Calculated properties

TbBS3 in Pna21 by DFT-r2SCAN (remark: signs depend on the cell's orientation) => piezoelectric polarisation per unit strain, e$_{15}$ -0.31 C/m², piezoelectric polarisation per unit strain, e$_{24}$ -0.14 C/m², piezoelectric polarisation per unit strain, e$_{31}$ -0.16 C/m², piezoelectric polarisation per unit strain, e$_{32}$ -0.20 C/m², piezoelectric polarisation per unit strain, e$_{33}$ -0.11 C/m²
monoclinic CH$_{3}$NH$_{3}$AsO$_{2}$·H$_{2}$O in P2$_{1}$, #4 by r2SCAN+rVV10 and r2SCAN (remark: signs depend on the cell's orientation) => piezoelectric polarisation per unit strain, e$_{34}$ -0.02 C/m², piezoelectric polarisation per unit strain, e$_{36}$ 0.02 C/m²
orthorhombic La$_{3}$CuO$_{6}$ in Cmc2$_{1}$, #36 by r2SCAN and HSE06 (remark: signs depend on the cell's orientation) => piezoelectric polarisation per unit strain, e$_{15}$ 0.06 C/m², piezoelectric polarisation per unit strain, e$_{24}$ 0.04 C/m², piezoelectric polarisation per unit strain, e$_{31}$ -0.25 C/m², piezoelectric polarisation per unit strain, e$_{32}$ -0.43 C/m², piezoelectric polarisation per unit strain, e$_{33}$ -0.13 C/m²
triclinic Ba$_{2}$Se$_{3}$S in P1, #1 by r2SCAN+rVV10 and r2SCAN (remark: signs depend on the cell's orientation) => piezoelectric polarisation per unit strain, e$_{11}$ -0.01 C/m², piezoelectric polarisation per unit strain, e$_{12}$ -0.03 C/m², piezoelectric polarisation per unit strain, e$_{13}$ -0.01 C/m², piezoelectric polarisation per unit strain, e$_{14}$ 0.03 C/m², piezoelectric polarisation per unit strain, e$_{15}$ -0.10 C/m², piezoelectric polarisation per unit strain, e$_{16}$ 0.04 C/m²